DFT results

At the r2SCAN level, H interstitial at the asymmetric Σ75 (3 -4 0)/(2 -11 10) grain boundary in bcc Mo (52.2°) (210 sites prescreened with a machine-learned potential, this one at rank 107 from the most stable, 0.67 solute atoms per square nanometre) shows a shortest H–Mo interatomic distance of 1.83 Å, a Bader charge of the H solute of -0.55 e and a Voronoi volume of the hydrogen solute atom of 9.2 Å^3.